substrate-free film of 6 cation layers cut parallel to (001) from crystalline TiO2 of the α-PbO2 structure type (Pbcn), indexed on a 4.5 × 5.5 × 4.9 Å cell, 2×1 cell, with 2 HF taken up on each face per 50 Å² cell; PBEsol on r²SCAN+rVV10 geometries (remark: not checked against measurements; these methods wrongly put other TiO2 phases below rutile); total energy referenced to the bulk P42/mnm rutile phase and isolated HF molecules (T = 0 K): 0.2 meV per cation; bulk energy of the corresponding polymorph with respect to rutile (P42/mnm): -23.0 meV per cation